formula & symmetry & method & result \\
\hline
monoclinic SrNp4O12 (strontium neptunium oxide) & #12 & r2SCAN & DOS at the Fermi level (SOC included) 0.11 per eV per atom \\
tetragonal K2CuF5 (potassium copper fluoride) & #123 & r2SCAN & calculated bandgap energy 1.39 eV \\
monoclinic Ca3Ag4Zn4 intermetallic & #12 & r2SCAN & ω_p 4.93 eV; RMS Fermi velocity 6.78 ×10⁵ m/s; ρ_0 × λ 14.6 ×10⁻¹⁶ Ω m²; plasma frequency along the direction where it is lowest 4.46 eV; ħω_p (max) 5.55 eV; figure of merit ρλ along the optimal transport axis 11.5 ×10⁻¹⁶ Ω m² \\
tetragonal LaTiPd6 intermetallic & #123 & r2SCAN & ω_p 3.44 eV; RMS Fermi velocity 5.53 ×10⁵ m/s; ρ_0 × λ 25.4 ×10⁻¹⁶ Ω m²; plasma frequency along the direction where it is lowest 3.42 eV; ħω_p (max) 3.50 eV; figure of merit ρλ along the optimal transport axis 23.9 ×10⁻¹⁶ Ω m² \\
argyrodite-type Ag7TaS6 & #7 & r2SCAN & electron occupation of the 4d subshell per silver atom 9.8; DOS-weighted average of E − E_VBM over occupied Ag 4d states -3.57 eV; electron occupation of the 5d subshell per tantalum atom 3.7; electron occupation of the 3p subshell per sulfur atom 4.8; DOS-weighted average of E − E_VBM over occupied S 3p states -3.12 eV \\
tetragonal BaAgAu2Si (barium silver gold silicide) & #123 & r2SCAN & Ba 5d projected DOS at the Fermi level (states/eV per Ba atom) 0.48; Ag 4d projected DOS at the Fermi level (states/eV per Ag atom) 0.022; Au 5d projected DOS at the Fermi level (states/eV per Au atom) 0.037; Si 3p projected DOS at the Fermi level (states/eV per Si atom) 0.20 \\
monoclinic Tm2Te4O11 & #15 & r2SCAN & electron DOS effective mass 5.7 m0; effective density of states at the conduction band edge at room temperature 3.4e+20 cm^-3; gap to the next-higher conduction band 0.00 eV; hole effective mass m_h* 2.5 m0; effective hole mass for density of states calculations 3.0 m0; valence band effective density of states N_v at room temperature 1.3e+20 cm^-3 \\
SrBiAuTe3 & P21/m & HSE06 & calculated bandgap energy 1.05 eV \\